Computed values

r²SCAN predicts that Mg₃ScZn₈ (R3m, #160) has a ΔH_f of -0.22 eV per atom.
r2SCAN+U+rVV10 gives Cl₆FeZr (C2/c, #15) an electron effective mass m* of 10.00 m₀.
r²SCAN predicts that Ca₂CuNNi (P4/mmm, #123) has a ΔH_f of -0.44 eV per atom.
r²SCAN predicts that Ga₃SrZn₂ (P6/mmm, #191) has a reflectance dip wavelength of 560 nm and a reflectivity at the dip wavelength of 60 %.